DFT results

Co2FePt in Pmmm, no. 47 by GGA-PBE → DOS near EF (about ±0.2 eV) 0.973 states/eV per atom, ⟨vF⟩ 2.983 10⁵ m/s, spin polarisation near the Fermi level -53.70 %, maximum local spin moment 2.675 Bohr magnetons
In2O5P in P-1, no. 2 by SevenNet-l3i5+D3(BJ) (machine-learned potential) → ΔEf -1.91 eV per atom
rock-salt HfN(0 0 1) surface in Fm-3m, no. 225, 4.5 Å thin film by GGA-PBE → work function φ 2.65 eV [measured: HfN (Fm-3m): work function = 3.7 eV]
Al3As2P in I-4m2, no. 119 by r²SCAN → lattice parameter along the a axis 3.967 Å, cell length c 16.81 Å, mass density 3.287 g/cm3, avg. NN distance rNN 2.419 Å, shortest interatomic contact 2.392 Å
ZrTiPt2Si2 in Pmn21 by PET-MAD-S 1.6+D3(BJ) (machine-learned potential) (remark: without LO-TO splitting) → highest phonon wavenumber at q = 0 (without LO–TO splitting) 418 cm-1
ordered Sn0.25Si0.75O2 in Cmmm, no. 65, Sb(Si) (site 2 of 2), substituted fraction x = 1/6 by GGA-PBEsol → lattice parameter along the a axis 6.239 Å, cell length b 6.445 Å, cell length c 5.792 Å, avg. dopant–NN distance (6 neighbors) 2.070 Å, relative change in volume per atom 9.270 %
TeZn in F-43m, no. 216, As(Te), substituted fraction x = 1/16 by GGA-PBEsol (remark: doubtful) → substitution energy E_sub 1.07 eV
MoSi4Ti(0 0 1) surface in P2/c, no. 13, 11.8 Å thin film by GGA-PBE → computed band-gap energy 0.00 eV
O6SnTi2 in C222, no. 21 by GGA-PBE (remark: doubtful) → harmonic average of the effective mass of holes over crystal directions 2.807 m_e
MoTi(1 1 0) surface in Pm-3m, no. 221, 8.8 Å thin film by PET-OMat-S (machine-learned potential) → surface energy σ 1.90 J/m²
ordered CdSe0.5Te0.5(11-20) surface in P3m1, no. 156, 4.4 Å thin film by GGA-PBEsol (remark: doubtful: it includes the strain energy of another functional's geometry) → surface energy σ 0.23 J/m²
ordered In0.5Ga0.25Al0.25As in R3m, no. 160, In(As)[0] (next to 4 In), calculated in a cell of 32 atoms by GGA-PBEsol (remark: doubtful) → total spin magnetic moment of the cell 0.192 Bohr magnetons, maximum local spin moment 0.015 Bohr magnetons